Simulation summary

the aqueous Si–O cleavage intermediate of Si(OSiH₃)₃-OH (cluster model for SiO₂) with H₂F₃⁻ as the attacking species (3 further explicit waters, etchant at 1 mol/L, associative path; at this point: adduct) was studied in B3LYP-D4/C-PCM, where its interatomic distance r(Si-O) for the bond to the departing group equals 1.848 Å, its silicon–fluorine distance in the new bond equals 1.732 Å and its bond angle between the newly attached and departing groups equals 178 °. A substitutional Au dopant neighboring a substitutional N dopant (AuSi–NSi) in diamond cubic silicon (charge +1, spin 1/2, about C1 symmetry, nucleus: Si with 4 Si at 2.35 to 2.36 Å, 7.84 Å from the atom with the most spin) was studied in HSE (remark: the isotropic part lacks core polarization), where its smallest-magnitude principal value of the ²⁹Si hyperfine tensor equals -10.3 MHz, its middle principal silicon-29 HFC value by magnitude equals -11.0 MHz and its largest-magnitude principal value of the ²⁹Si hyperfine tensor equals -23.5 MHz. the gas-phase dissociation GeH2(SMe2) → GeH2 + Me2S was studied in PBE0-D3(BJ)//ωB97X-D3(BJ) (remark: not checked against measurements), where its dissociation energy at 0 K equals 1.10 eV. the reaction Al(CH3CH(CH2)CH3)2(CH2CHCH2)* → Al(CH3CH(CH2)CH3)2* + CH2CHCH2* on Al/Rh-terminated RhAl(110) was studied in optB88-vdW//rev-vdW-DF2 (remark: the same calculation in rev-vdW-DF2 missed its lab check; the barrier may be far too high, as the path may not begin at the reactant's lowest pose; the path may not begin at the reactant's pose; no saddle was found on the path), where its apparent activation energy along the proposed path, relative to the reactant in the gas phase equals -2.25 eV. Substitutional Pt on the Ga site (PtGa) in wurtzite gallium nitride (charge 0, spin 3/2, about C3v symmetry, nucleus: Pt with 4 N at 2.09 to 2.10 Å, part of the defect and with the most spin) was studied in HSE (remark: transition-metal guests' couplings missed their lab check; much of the isotropic part may be the PAW potential's error; the orbital term is left out, and may be large), where its isotropic hyperfine interaction a_iso with platinum-195 equals -1006 MHz. the gas-phase dissociative ionization e⁻ + SeEtCl → SeCl + C2H5⁺ + 2 e⁻ was studied in PBE0-D3(BJ)//ωB97X-D3(BJ) (remark: not checked against measurements), where its thermochemical threshold at 0 K equals 10.71 eV. The reaction Mo(NtBu)2(NMe2)2 → Mo(NtBu)2(NMe2)* + NMe2* (Mo(NtBu)2(NMe2)2 = bis(tert-butylimido)bis(dimethylamido)molybdenum) at a full inhibitor layer of butanal (bound by butanal → C4H7O* + ½ H2; 5.6 per nm²) on bare TiN(100) (1.78 nm² cell, gas at 10 Pa) was studied in transition-state theory on rev-vdW-DF2//r²SCAN+rVV10 (remark: not checked against measurements; from a constrained structure, not a true saddle; the inhibitors move aside, over an unknown barrier; with estimated vibrations), where its log10 of the fraction of impinging molecules that react at 250 °C equals -52.9. Within transition-state theory on r²SCAN+rVV10 (no better than guessing on published processes), the initial uptake of Mo(C6H6)2 after the inhibitor acetic acid (100 Pa; a full layer wherever it stays) on pristine TiN(100) against an amorphous SiO₂ surface carrying 4.1 OH groups per nm² (at 10 Pa precursor) (remark: this method missed its lab check on sticking probabilities; first steps on ideal surfaces, not a film's selectivity; one patch of a glass that a learned potential made; the slab has a lower form; this approach missed its lab check on selectivity; uptake on SiO2 is rough; uptake on TiN(100) is rough) is found to have a log10(rate on TiN(100) / rate on SiO₂) at 150 °C of -20.2 and a log10(rate on TiN(100) / rate on SiO₂) at 250 °C of -16.2. Within rev-vdW-DF2, the bond scission of adsorbed CH₂C(C)CH₂ that gives CH₂C(C)CH* and H* on ruthenium (101̄1) (remark: not checked against measurements) is found to have a reaction energy for separately adsorbed reactants and products of -0.15 eV. Within ωB97X-D3(BJ), the transition state of the gas-phase ligand exchange Pt(MeCp)(CH3)3 + AlI3 → Pt(MeCp)(CH3)2I + Al(CH3)I2 (singlet reaction channel) is found to have a magnitude of the imaginary vibrational frequency of 132 cm⁻¹ and a Hirshfeld charge of the first reactant fragment of 0.45 e. Within r²SCAN+rVV10 + SOC, substitutional Nb at the W site in a freestanding 2H-WSe₂ monolayer under a tensile biaxial strain of 4% (remark: a carrier spreads over the cell; such values missed their lab check) is found to have a (-1/0) CTL above the VBM of 0.37 eV, a (-1/0) CTL below the CBM of 0.59 eV and an ε(0/-1) vs. vacuum of -4.89 eV. Within ωB97X-D3(BJ), gaseous CH2=CHCN⁻ (doublet, anion of: acrylonitrile) (remark: more diffuse functions might bind the anion more; the ion is at best metastable) is found to have a net Hirshfeld spin on the carbon centre with no bonded hydrogen neighbours of 0.08 and a Hirshfeld spin population on the N atom of 0.17.